DFT results

Cs6OCl4 [R-3c, No. 167], +2% biaxial strain in the (0001) plane, other dimensions held
functional: GGA-PBE
strain energy per atom: 2.196 meV per atom
average in-plane stress (tensile positive): 0.425 GPa

GeC, sheet, -0.8% uniaxial strain along a shortest lattice vector
functional: PBE+D3
strain energy per atom: 1.330 meV per atom
σ2D (uniaxial, tensile positive): -1.178 N/m

ZnMn2Te4 [Fd-3m], +0.8% biaxial strain in the (110) plane
functional: SevenNet-l3i5 (machine-learned potential)
strain energy per atom: 0.921 meV per atom
average in-plane stress (tensile positive): 0.667 GPa

Pt2SnS6 [P-3m1, No. 164], -1% biaxial strain in the (0001) plane
functional: PBE+D3(BJ)
strain energy per atom: 2.463 meV per atom
average in-plane stress (tensile positive): -2.044 GPa

Co3NiSi8 [I4/mmm], +2.25% biaxial strain in the (001) plane, other dimensions held
functional: GFN1-xTB (tight binding)
strain energy per atom: 12.67 meV per atom
average in-plane stress (tensile positive): 5.967 GPa

awaruite (FeNi3), -3% biaxial strain in the (001) plane
functional: PET-OMat-S (machine-learned potential)
strain energy per atom: 16.38 meV per atom
average in-plane stress (tensile positive): -8.434 GPa

MoSSe, sheet, +0.75% uniaxial strain in its plane, at right angles to a shortest lattice vector
functional: Stillinger-Weber (force field)
strain energy per atom: 0.500 meV per atom
σ2D (uniaxial, tensile positive): 0.717 N/m

SiO2 [P6222], +3% biaxial strain in the (10-10) plane, other dimensions held
functional: non-SCC DFTB (tight binding)
strain energy per atom: 23.95 meV per atom
average in-plane stress (tensile positive): 9.327 GPa